SCAN gives LuF3 (space group P63/mmc) an electron effective mass m* of 0.45 m₀.
DFT-r2SCAN predicts that Ti3CoPt2Si3 (space group No. 156) (biaxially strained by +2% in the (0001) plane) has a mean density of states in a window of roughly ±0.2 eV centred on EF of 0.576 states/eV per atom, a strain energy of 8.412 meV/atom and a half-trace of the in-plane stress tensor (compression negative) of 4.243 GPa.
PET-OMat-S (machine-learned potential) predicts that Cr2Ru (space group No. 227) has a formation energy of 0.0 eV atom⁻¹.
DFT (LDA) gives CaFe3O4 (space group No. 221) (120° magnetically ordered state) a mean density of states in a window of roughly ±0.2 eV centred on EF of 0.930 states/eV per atom, a maximum local spin moment of 3.288 μB and a relative energy ΔE (FM start = 0) of 151.1 meV per Fe atom.